First-principles data

As substituting for the Si atom at a dangling-bond site (three O back bonds) near the interface between SiO2 and the polar faces of 4H-SiC, depth 4.6 Å in a-SiO2 from interface 1, on Si-face 4H-SiC (0001) by DFT-r2SCAN (remark: one site in one model; shallow levels aren't counted) -> most stable charge state from the VBM to the CBM of 4H-SiC 0.00 e